[hybrid DFT (HSE06)] monoclinic HfO2, Cu interstitial defect, charge +2, spin 1/2, about Ci symmetry, nucleus: Hf with 7 O at 2.04 to 2.23 Å and 1 Cu at 2.55 Å, 2.55 Å from the atom with the most spin, mean of 2 alike (remark: hardly checked against measurements for such a metal; the isotropic part lacks core polarization): principal ¹⁷⁷Hf hyperfine value (smallest in size) = -4.99 MHz, principal ¹⁷⁷Hf hyperfine value (middle in size) = -5.36 MHz, principal ¹⁷⁷Hf hyperfine value (largest in size) = -6.12 MHz